Compound, Case, Theory, "r(Zn-As), bond formed, in the product geometry [Å]", "r(C-Ga), bond formed, in the product geometry [Å]"
bare GaAs(110), "reaction Zn(CH3)2(g) → ZnCH3* + CH3* (dissociative adsorption; ZnCH3 goes to the As atom and CH3 to the Ga atom) at two top atoms that surface each other across a trough (bare Ga and bare As), 1.35 nm² slab cell", r2SCAN+rVV10, 2.37, 2.00